compound	symmetry	theory	remark	ΔE$_{mix}$ vs. P63/mmc Nb$_{2}$AlC and P63/mmc Nb$_{2}$SiC [meV per atom]
Nb$_{6}$AlSi$_{2}$C$_{3}$	Cmcm	vdW-DF-C09	doubtful: it includes the strain energy of another functional's geometry	11.62